tetragonal LuCr$_{2}$Ge$_{2}$ (#139)
functional: r²SCAN
volumetric mass density: 8.08 g/cm³
energy relative to competing phases: -31 meV/atom
crystal binding energy relative to isolated atoms: 4.26 eV atom⁻¹
DOS at the Fermi level: 0.42 per eV per atom